Calculations on an O atom (bonded to N and Si of the surface) of adsorbed atomic O on amorphous Si2N2O terminated with 1.7 NH2, 3.4 OH and 3.4 NH per nm² (0.85 nm⁻² coverage) with PBEsol ΔSCF on r2SCAN+rVV10 geometries (remark: not checked against measurements; one small patch, and a learned potential made the glass; the surface is metastable, as it has a lower form; a bond of the surface opens) yield a ΔBE(O 1s) vs. gas-phase H2O (reference O bonded to 2 H) of -2.76 eV. Calculations on an O atom (neighbours Ga at 1.85 Å (which has 4 O), Ga at 1.90 Å (4 O), Ga at 1.94 Å (3 O); 2.88 Å from the defect) at an O vacancy (charge 0; the missing O was bonded to 2 Ga and 1 Zn; nearest metals Ga at 1.6 Å, Ga at 1.7 Å, Zn at 2.6 Å, Ga at 3.0 Å and Ga at 3.3 Å) in amorphous Ga-Zn oxide (Ga:Zn = 5:1) with r2SCAN ΔSCF (remark: not checked against measurements; a learned potential made the glass) yield an O 1s XPS binding energy shift vs. the mean over O atoms in the defect-free film of 0.45 eV. With HSE06 ΔSCF on r2SCAN geometries, we obtain for a complex of lanthanum substituting for aluminum and lanthanum substituting for aluminum (La_Al–La_Al) in alpha-aluminium oxide (charge 0, atom: O with 4 Al at 1.89 to 2.12 Å and 1 La at 2.85 Å, 2.8 Å from the defect) (remark: such values missed their lab check) an O 1s binding energy shift with respect to the pristine bulk of 0.29 eV. Calculations on an O atom (bonded to 1 H at 0.97 Å, 1 Si at 1.69 Å and 1 Zr at 2.21 Å; bonded to the added H; 0.6 Å into the amorphous SiO2 from the SiO2/Hf0.5Zr0.5O2 interface nearest the channel's lower face) at interstitial H (charge +1; 1.2 Å into the amorphous SiO2 from the SiO2/Hf0.5Zr0.5O2 interface nearest the channel's lower face) in a stack of Hf0.5Zr0.5O2-on-SiO2 dielectric stack on the (001) surface of silicon with r2SCAN ΔSCF on HSE06 geometries (remark: atoms' shifts narrowly missed their lab check; one small model of the interface; a final state kept from drawing electrons into an empty level) yield an O 1s CLS vs. the average BE in the interior of the defect-free a-SiO2 layer atop the channel of 1.85 eV. With LAK ΔSCF on r2SCAN geometries, we obtain for an O atom (neighbours Zn at 1.89 Å (which has 4 O), Zn at 1.90 Å (4 O), In at 2.19 Å (5 O); 3.12 Å from the defect) at an O vacancy (charge 0; the missing O was bonded to 2 In and 2 Zn; nearest metals Zn at 1.5 Å, Zn at 1.6 Å, In at 2.3 Å, In at 2.6 Å and Zn at 2.9 Å) in indium zinc oxide (amorphous, 1 In per 2 Zn) (remark: not checked against measurements; a learned potential made the glass) an O 1s XPS binding energy shift vs. the mean over O atoms in the defect-free film of -0.02 eV. Calculations on a hydroxyl's O at interstitial H (charge -1; with two electrons trapped on metals) in indium gallium oxide (amorphous, 3 In per 1 Ga) with r2SCAN ΔSCF (remark: a learned potential made the glass; without the cell's charged background, about 0.2 eV higher per unit of positive charge; most sites may ionize in a larger cell; some sites aren't minima in HSE06; some sites include a lasting rearrangement of the glass; most sites are probably less stable than at charge +1) yield an average O 1s binding energy shift of 32 sites with respect to the O average in the defect-free film of 1.00 eV, an O 1s chemical shift with respect to the average O 1s binding energy in the defect-free film, lowest of 32 sites of 0.31 eV, an O 1s binding energy minus its mean over O atoms in the defect-free film, highest of 32 sites of 2.00 eV, an average O 1s chemical shift for oxygen bonded to 2 In (13 sites, relative to the mean oxygen binding energy in the defect-free film) of 0.92 eV, a mean O 1s binding-energy shift of the 5 sites coordinated by 2 In and 1 Ga, referenced to the mean for O in the defect-free film of 1.28 eV and an average O 1s chemical shift for oxygen bonded to 3 In (9 sites, relative to the mean oxygen binding energy in the defect-free film) of 0.98 eV. With r2SCAN ΔSCF, we obtain for the O atom (of those within 4 Å) whose 1s level changes most at an O vacancy holding one H (charge +1) in indium gallium oxide (amorphous, 1 In per 2 Ga) (remark: not checked against measurements; a learned potential made the glass; without the cell's charged background, about 0.2 eV higher per unit of positive charge; some sites aren't minima in HSE06; some sites include a lasting rearrangement of the glass) an average O 1s binding energy shift of 24 sites with respect to the O average in the defect-free film of 0.26 eV, an O 1s chemical shift with respect to the average O 1s binding energy in the defect-free film, lowest of 24 sites of -0.99 eV, an O 1s binding energy minus its mean over O atoms in the defect-free film, highest of 24 sites of 1.06 eV, an average O 1s chemical shift for oxygen bonded to 3 Ga (6 sites, relative to the mean oxygen binding energy in the defect-free film) of 0.48 eV, a mean O 1s binding-energy shift of the 3 sites coordinated by 2 In and 1 Ga, referenced to the mean for O in the defect-free film of -0.24 eV and a mean O 1s binding-energy shift of the 3 sites coordinated by 2 In and 2 Ga, referenced to the mean for O in the defect-free film of 0.26 eV. With PBEsol ΔSCF on r2SCAN geometries, we obtain for nickel substituting for titanium (Ni_Ti) in rutile titania in P4_2/mnm (charge 0, atom: O with 1 Ni at 1.89 Å and 2 Ti at 1.93 to 2.00 Å, 1.9 Å from the defect) (remark: such values missed their lab check; metastable, as the same atoms form a lower defect; the ground state's spin is unsure; less sure, as charge may have moved towards the hole) an O 1s binding energy shift with respect to the pristine bulk of 0.07 eV. Calculations on P on Si's site next to Y on Hf's site in HfSiO4 in I41/amd (charge -2, atom: O with 1 P at 1.57 Å, 1 Y at 2.25 Å and 1 Hf at 2.26 Å, 1.5 Å from the defect) with r2SCAN ΔSCF (remark: such values missed their lab check) yield an O 1s binding energy shift with respect to the pristine bulk of -0.53 eV, an O 1s initial-state CLS vs. defect-free bulk of -0.46 eV and a final-state contribution to the O 1s core-level shift relative to the perfect crystal of -0.07 eV. With r2SCAN ΔSCF, we obtain for a complex of an oxygen interstitial and an oxygen interstitial (O_i–O_i) in hexagonal lanthanum(III) oxide (charge -2, on the O site with 6 La at 2.73 Å, atom: O with 1 O at 1.46 Å and 4 La at 2.46 to 3.19 Å, part of the defect) (remark: such values missed their lab check) an O 1s XPS chemical shift vs. the mean of all oxygen sites in the defect-free crystal of 2.53 eV, an initial-state O 1s binding-energy shift with respect to the O site average in the pristine crystal of 2.12 eV and a final-state relaxation contribution to the O 1s BE shift from the perfect-lattice O site average of 0.41 eV. With r2SCAN ΔSCF, we obtain for the O atom (of those within 4 Å) whose 1s level changes most at an O vacancy (charge +2) in a-InGaZnO4 (remark: not checked against measurements; a learned potential made the glass; without the cell's charged background, about 0.2 eV higher per unit of positive charge; some sites include a lasting rearrangement of the glass) an average O 1s binding energy shift of 71 sites with respect to the O average in the defect-free film of 0.36 eV, an O 1s chemical shift with respect to the average O 1s binding energy in the defect-free film, lowest of 71 sites of -0.61 eV, an O 1s binding energy minus its mean over O atoms in the defect-free film, highest of 71 sites of 1.25 eV and a mean O 1s binding-energy shift of the 5 sites coordinated by 2 In and 1 Ga, referenced to the mean for O in the defect-free film of 0.13 eV. With PBEsol ΔSCF on HSE06 geometries, we obtain for an O atom (bonded to 2 Si at 1.64 to 1.65 Å with an angle of 153°; 3.9 Å from the defect's centre; 0.3 Å into the Si from the interface) at a Si dangling bond (backed by three Si, a model of the Pb1 centre) with added S (charge 0; spin moment 1 μB; 0.3 Å into the Si from the interface) in a stack of SiO2/Si(001) stack (remark: atoms' shifts narrowly missed their lab check; one small model of the interface; the mean of any spin-split line) an O 1s binding energy shift with respect to the same atom without the defect of -0.07 eV. With PBEsol ΔSCF on r2SCAN geometries, we obtain for a complex of hydrogen in an interstitial position and lanthanum substituting for zirconium (H_i–La_Zr) in HZO in Pc (polar orthorhombic phase, Hf and Zr in alternate (001) planes, charge -2, atom: O with 2 Hf at 2.05 to 2.28 Å, 1 Zr at 2.17 Å, 1 La at 2.32 Å and 2 O at 2.37 to 2.38 Å, 2.3 Å from the defect) (remark: such values missed their lab check) an O 1s XPS chemical shift vs. the equivalent site in the defect-free crystal of -0.32 eV and an O 1s XPS chemical shift vs. the mean of all oxygen sites in the defect-free crystal of -0.54 eV. With LAK ΔSCF on r2SCAN geometries, we obtain for an O atom (neighbours Ga at 1.88 Å (which has 4 O), In at 2.10 Å (6 O), In at 2.13 Å (4 O); 3.15 Å from the defect) at an O vacancy holding one H (charge -1; as H on metal; the missing O was bonded to 2 In and 2 Ga; nearest metals Ga at 2.3 Å, In at 2.3 Å, Ga at 2.5 Å, In at 2.7 Å and Ga at 2.8 Å) in amorphous In-Ga oxide (In:Ga = 1:1) (remark: not checked against measurements; a learned potential made the glass; it may ionize in a larger cell; metals trap two of the electrons, and in HSE06 such forms are almost never as stable as charge +1; without the cell's charged background, about 0.2 eV higher per unit of positive charge) an O 1s XPS binding energy shift vs. the mean over O atoms in the defect-free film of -0.88 eV. With HSE06 ΔSCF on r2SCAN geometries, we obtain for an O atom (neighbours Ga at 1.94 Å (which has 5 O), In at 2.04 Å (6 O), In at 2.09 Å (5 O); 2.55 Å from the defect) at interstitial H (charge -1; as H on metal; nearest metals In at 1.8 Å, In at 1.9 Å, In at 2.8 Å, Ga at 3.1 Å and In at 3.5 Å) in amorphous indium gallium zinc oxide with an atomic ratio of In:Ga:Zn = 5:1:6 (remark: not checked against measurements; a learned potential made the glass; usually not the lowest form at this charge; includes a lasting rearrangement of the glass; without the cell's charged background, about 0.2 eV higher per unit of positive charge) an O 1s XPS binding energy shift vs. the mean over O atoms in the defect-free film of -0.80 eV. Calculations on an O atom (in C3H9O5Si; bonded to O and C) of the adsorbed product of the step O-SiMe(OMe)2* + O3 → O-Si(OMe)2(OOOMe)* (earlier: SiMe(OMe)3 binds at O-H and loses OMe as MeOH) on α-cristobalite SiO2(101) with 4.9 Q³ silanols/nm² (0.61 nm⁻² coverage) with r2SCAN ΔSCF on r2SCAN+rVV10 geometries (remark: not checked against measurements; the product may have lower forms; less sure, as electrons probably drifted into a level that the hole pulls down) yield an O 1s core-electron binding energy shift (ΔCEBE) relative to O bound to O in an isolated O3 molecule of -1.74 eV and an O 1s binding-energy shift due to final-state effects (relative to O bonded to O in O3 gas) of -1.29 eV. With HSE06 ΔSCF on r2SCAN geometries, we obtain for a complex of nitrogen in an interstitial position and zirconium substituting for hafnium (N_i–Zr_Hf) in baddeleyite-type hafnium dioxide (charge +3, atom: O with 1 N at 1.44 Å and 3 Hf at 2.24 to 2.60 Å, 1.4 Å from the defect) (remark: such values missed their lab check) an O 1s XPS chemical shift vs. the equivalent site in the defect-free crystal of 2.53 eV and an O 1s XPS chemical shift vs. the mean of all oxygen sites in the defect-free crystal of 2.79 eV. With r2SCAN ΔSCF, we obtain for a complex of oxygen substituting for nitrogen and germanium substituting for aluminum (O_N–Ge_Al) in 2H-aluminum nitride (charge -2, atom: O with 3 Al at 1.78 to 1.80 Å, part of the defect) (remark: such values missed their lab check) an O 1s core-level binding energy shift relative to substitutional O on the N site in charge state +1 of -3.09 eV, an O 1s initial-state CLS vs. O_N (q = +1) of -3.23 eV and a final-state screening term in ΔEB(O 1s) relative to O_N(q = +1) of 0.14 eV. With r2SCAN ΔSCF, we obtain for an O atom (bonded to 1 Hf at 1.97 Å and 2 Mo at 2.03 to 2.09 Å; 3.4 Å from the defect's centre; 1.3 Å outside the electrode's outer plane) at Y on Hf's site (3.0 Å into the monoclinic HfO2(010) from the electrode's outer plane) in a stack of Mo(110)/m-HfO2(010)/Mo(110) (+5.6 O/nm²) (remark: atoms' shifts narrowly missed their lab check; one small model of the interface; atoms move off their sites; the shift's zero is unsure by a few tenths of an eV) an O 1s core-level binding-energy shift ΔEB from the mean peak position 3 to 5.5 Å from the metal in monoclinic HfO2(010) with the defect absent of -0.21 eV. Calculations on an O atom (of a hydroxyl; neighbours Ga at 1.92 Å (which has 4 O), In at 2.17 Å (6 O), In at 2.46 Å (6 O); H at 0.998 Å; 1.0 Å from the defect) at interstitial H (charge +1; as a hydroxyl; nearest metals Ga at 2.5 Å, In at 2.6 Å, Ga at 2.6 Å, In at 2.7 Å and In at 2.8 Å) in amorphous indium gallium zinc oxide with an atomic ratio of In:Ga:Zn = 3:2:1 with r2SCAN ΔSCF (remark: a learned potential made the glass; without the cell's charged background, about 0.2 eV higher per unit of positive charge) yield an O 1s XPS binding energy shift vs. the mean over O atoms in the defect-free film of 1.46 eV. Calculations on an O atom (bonded to 1 Al at 1.87 Å, 1 Zn at 1.93 Å and 1 In at 2.11 Å; 2.1 Å from the defect's centre; 0.6 Å into the amorphous In3GaZn2O8 from the interface) at an In vacancy with added H (charge +1; spin moment 1 μB; 1.6 Å into the amorphous In3GaZn2O8 from the interface) in a stack of Al2O3 on In3GaZn2O8 (both amorphous) with r2SCAN ΔSCF on HSE06 geometries (remark: atoms' shifts narrowly missed their lab check; one small model of the interface; the mean of any spin-split line; the passivant doesn't stay bonded at the defect) yield an O 1s binding energy shift with respect to the same atom without the defect of -0.24 eV. Calculations on an O atom (neighbours Ga at 1.86 Å (which has 4 O), Ga at 1.94 Å (4 O), Zn at 2.10 Å (4 O), Zn at 2.25 Å (5 O); 2.4 Å from the defect) at an O vacancy holding one H (charge +1; as H on metal; the missing O was bonded to 1 Ga and 2 Zn; nearest metals Zn at 2.0 Å, Ga at 2.1 Å, Zn at 2.3 Å, Ga at 2.9 Å and Ga at 3.2 Å) in gallium zinc oxide (amorphous, 1 Ga per 1 Zn) with r2SCAN ΔSCF (remark: not checked against measurements; a learned potential made the glass; without the cell's charged background, about 0.2 eV higher per unit of positive charge) yield an O 1s XPS binding energy shift vs. the mean over O atoms in the defect-free film of 0.20 eV. With RPBE ΔSCF on r2SCAN+rVV10 geometries, we obtain for an O atom (bonded to 3 Al of the surface) of reacted RuO4 (split into O3Ru (on Al) and O (on Al)) on clean Al(111) (0.91 nm⁻² coverage) (remark: not checked against measurements; other products may be lower) an O 1s binding energy shift relative to O bonded to Ru in gas-phase RuO4 (work function of the adsorbate-free surface added) of -4.17 eV. Calculations on an O atom (of a hydroxyl; neighbours In at 2.12 Å (which has 6 O), In at 2.17 Å (6 O), In at 2.34 Å (6 O); H at 0.998 Å; 1.0 Å from the defect) at interstitial H (charge +1; as a hydroxyl; nearest metals In at 2.4 Å, In at 2.4 Å, In at 2.7 Å, Ga at 2.7 Å and Ga at 2.9 Å) in indium gallium oxide (amorphous, 2 In per 1 Ga) with HSE06 ΔSCF on r2SCAN geometries (remark: a learned potential made the glass; without the cell's charged background, about 0.2 eV higher per unit of positive charge) yield an O 1s XPS binding energy shift vs. the mean over O atoms in the defect-free film of 1.44 eV. Calculations on an O atom (bonded to 1 Ga at 1.96 Å and 3 Zn at 1.98 to 2.15 Å; 2.4 Å from the defect's centre; 4.3 Å into the amorphous InGaZn4O7 from the interface) at an O vacancy (charge 0; 2.0 Å into the amorphous InGaZn4O7 from the interface) in a stack of amorphous HfO2 on amorphous InGaZn4O7 with HSE06 ΔSCF (remark: atoms' shifts narrowly missed their lab check; one small model of the interface; includes a wider rearrangement of the stack; atoms move off their sites) yield an O 1s core-electron binding energy shift (ΔCEBE), zeroed at the interior average of the amorphous InGaZn4O7 film without the defect of 0.54 eV. With r2SCAN ΔSCF, we obtain for an O atom (neighbours Zn at 1.97 Å (which has 5 O), In at 2.12 Å (5 O), In at 2.14 Å (5 O), Zn at 2.27 Å (5 O)) in amorphous indium gallium zinc oxide with an atomic ratio of In:Ga:Zn = 5:1:3 (pristine structure from quench run 6) (remark: not checked against measurements; a learned potential made the glass) an O 1s XPS binding energy shift vs. the mean over O atoms in the defect-free film of -0.19 eV. Calculations on an O atom (neighbours In at 2.06 Å (which has 5 O), In at 2.12 Å (6 O), In at 2.15 Å (6 O); 3.86 Å from the defect) at an O vacancy (charge +2; the missing O was bonded to 4 In; nearest metals In at 2.1 Å, In at 2.1 Å, In at 2.6 Å, In at 3.0 Å and In at 3.5 Å) in a-In2O3 with r2SCAN ΔSCF (remark: not checked against measurements; a learned potential made the glass; without the cell's charged background, about 0.2 eV higher per unit of positive charge) yield an O 1s XPS binding energy shift vs. the mean over O atoms in the defect-free film of -0.32 eV. With HSE06 ΔSCF on r2SCAN geometries, we obtain for an O atom (of a hydroxyl; neighbours Zn at 2.05 Å (which has 5 O), Zn at 2.09 Å (5 O), In at 2.27 Å (6 O); H at 1.014 Å; 1.01 Å from the defect) at interstitial H (charge -1; as a hydroxyl; nearest metals Zn at 2.2 Å, In at 2.4 Å, In at 2.6 Å, Zn at 2.7 Å and Zn at 2.8 Å) in amorphous indium gallium zinc oxide with an atomic ratio of In:Ga:Zn = 2:1:3 (remark: a learned potential made the glass; it may ionize in a larger cell; metals trap two of the electrons, and in HSE06 such forms are almost never as stable as charge +1; without the cell's charged background, about 0.2 eV higher per unit of positive charge) an O 1s XPS binding energy shift vs. the mean over O atoms in the defect-free film of 0.76 eV. Calculations on an O atom (bonded to 3 Al at 1.75 to 1.80 Å; 2.6 Å from the defect's centre; 4.3 Å into the amorphous Al2O3 from the electrode's outer plane) at interstitial F (2.0 Å into the amorphous Al2O3 from the electrode's outer plane) in a stack of TaN(001)/amorphous Al2O3/TaN(001) with an excess of 4.8 O atoms nm⁻² with PBEsol ΔSCF on r2SCAN geometries (remark: atoms' shifts narrowly missed their lab check; one small model of the interface; the stack has a lower, rebuilt form; the shift's zero is unsure by a few tenths of an eV) yield a ΔBE(O 1s) vs. the defect-free a-Al2O3 average at 3–5.5 Å from the metal of 0.60 eV, an O 1s core-level shift in the initial-state approximation, referenced to the average over sites 3–5.5 Å from the metal in defect-free a-Al2O3 of 0.36 eV and a final-state (screening) contribution to the O 1s binding-energy shift with respect to the mean peak position 3–5.5 Å from the metal in amorphous Al2O3 without the defect of 0.24 eV. With r2SCAN ΔSCF on HSE06 geometries, we obtain for an O atom (bonded to 1 Zn at 1.94 Å, 1 Ga at 1.99 Å and 1 In at 2.10 Å; 2.8 Å from the defect's centre; 6.6 Å into the amorphous InGaZnO4 from the other interface) at an O vacancy with added 2 H (charge +4; 6.3 Å into the amorphous InGaZnO4 from the interface) in a stack of Al2O3 on InGaZnO4 (both amorphous) (remark: atoms' shifts narrowly missed their lab check; one small model of the interface; includes a wider rearrangement of the stack; an unsure alignment; the passivant doesn't stay bonded at the defect) an O 1s binding energy shift with respect to the same atom without the defect of 1.12 eV. Calculations on an O atom (neighbours Zn at 1.91 Å (which has 5 O), Zn at 1.96 Å (4 O), In at 2.12 Å (5 O); 2.52 Å from the defect) at interstitial H (charge -1; as H on metal; nearest metals Zn at 1.8 Å, In at 1.9 Å, Zn at 2.3 Å, Zn at 2.9 Å and In at 3.5 Å) in indium zinc oxide (amorphous, 2 In per 1 Zn) with LAK ΔSCF on r2SCAN geometries (remark: not checked against measurements; a learned potential made the glass; usually not the lowest form at this charge; without the cell's charged background, about 0.2 eV higher per unit of positive charge) yield an O 1s XPS binding energy shift vs. the mean over O atoms in the defect-free film of -0.44 eV. Calculations on an O atom (neighbours Zn at 1.92 Å (which has 4 O), In at 2.16 Å (6 O), In at 2.26 Å (5 O), In at 2.28 Å (6 O)) in indium zinc oxide (amorphous, 1 In per 1 Zn) (pristine structure from quench run 7) with r2SCAN ΔSCF (remark: not checked against measurements; a learned potential made the glass) yield an O 1s XPS binding energy shift vs. the mean over O atoms in the defect-free film of -0.11 eV.